MACE-MPA-0 (machine-learned potential) gives hexagonal GeMnTa (P-62m) an atomic volume of 15 Å³ per atom.